crystal & space group & case & theory & result \\
\hline
Mg3ZnO4 & C2/m & +1.5% biaxial strain in the (100) plane & PBEsol & computed band gap E_g 3.03 eV \\
In8P7As & P3m1, No. 156 & - & r2SCAN & volume 26.1 Å3/atom \\